First-principles data

crystal	symmetry	theory	computed energy band gap [eV]
NpPO4Cl	#12	hybrid DFT (HSE06)	3.40